Calculated properties

We ran DFT-HSE06 on CsPbPO4 (space group Pnma) and found that its calculated least direct gap is 5.36 eV, its calculated band gap with spin-orbit coupling is 4.68 eV and its calculated least direct gap with spin-orbit coupling is 4.81 eV.
We ran DFT-r2SCAN on Al$_{3}$CoY$_{8}$ (space group P6$_{3}$mc) and found that its calculated least direct gap is 0.09 eV.
We ran DFT-HSE06 on Fr$_{2}$O$_{3}$Sn (space group Cmcm) and found that its calculated least direct gap is 3.71 eV, its calculated band gap with spin-orbit coupling is 3.66 eV and its calculated least direct gap with spin-orbit coupling is 3.66 eV.
We ran DFT-HSE06 on La$_{2}$Na$_{3}$PuTe$_{6}$ (space group C2/m) and found that its calculated least direct gap is 2.12 eV.
We ran DFT-HSE06 on C15H16AgN3O3S (space group P-1) and found that its calculated least direct gap is 3.73 eV and its calculated band gap with spin-orbit coupling is 3.69 eV.
We ran DFT-HSE06 on CuF$_{6}$LiSc (space group P4$_{2}$nm) and found that its calculated least direct gap is 4.55 eV.
When Cs$_{3}$O$_{8}$P$_{2}$Y (space group P2$_{1}$) is calculated with DFT-HSE06, the calculated least direct gap is 6.26 eV and the calculated band gap with spin-orbit coupling is 6.26 eV.
We ran DFT-HSE06 on BaCuSe$_{2}$SmTe (space group Cmcm) (remark: 4f levels left out) and found that its calculated least direct gap is 1.63 eV, its calculated band gap with spin-orbit coupling is 1.32 eV and its calculated least direct gap with spin-orbit coupling is 1.52 eV.
When Cl$_{2}$CoF$_{4}$K$_{2}$ (space group C2/m) is calculated with DFT-HSE06, the calculated least direct gap is 2.68 eV.
We ran DFT-HSE06 on ZnIn$_{2}$Se$_{4}$ (zinc indium selenide) (space group P$\bar{4}$2m) and found that its calculated least direct gap is 1.86 eV, its calculated band gap with spin-orbit coupling is 1.72 eV and its calculated least direct gap with spin-orbit coupling is 1.72 eV. As measured, ZnIn2Se4 (phase not stated) has a smallest direct gap of 2.0 eV and a band gap of 1.82 eV (one of three discrepant reported values).
When LaLi$_{2}$Se$_{4}$Y (space group P2/m) is calculated with DFT-HSE06, the calculated least direct gap is 2.40 eV and the calculated band gap with spin-orbit coupling is 2.30 eV.
We ran r²SCAN+rVV10 on C$_{14}$H$_{10}$F$_{6}$N$_{6}$ (space group C2/c) and found that its calculated least direct gap is 3.42 eV.
We ran DFT-HSE06 on Ag$_{2}$N$_{4}$O$_{8}$Pd (space group P2$_{1}$/c) and found that its calculated least direct gap is 3.54 eV and its calculated band gap with spin-orbit coupling is 3.52 eV.
When TlTbS2 (space group R-3m) is calculated with DFT-HSE06 (remark: 4f levels left out), the calculated least direct gap is 3.17 eV, the calculated band gap with spin-orbit coupling is 2.00 eV and the calculated least direct gap with spin-orbit coupling is 3.12 eV.
When Li$_{2}$Pb$_{3}$Se$_{4}$ (space group C2/m) is calculated with r²SCAN+rVV10, the calculated least direct gap is 1.36 eV and the calculated band gap with spin-orbit coupling is 0.90 eV.
We ran r²SCAN+rVV10 on Cl$_{6}$K$_{2}$NaY (space group P2$_{1}$/c) and found that its calculated least direct gap is 5.91 eV.